Simulation summary

CF2 on hexagonal La2O3(0001) fluorinated to 15.0 F per nm², coverage 0.83 per nm², intact; r2SCAN+rVV10 (remark: one of several forms of this termination; the surface is metastable, as it has a lower form); shortest bond from adsorbate C to surface La 2.89 Å; largest change in C-F bond length on adsorption -0.015 Å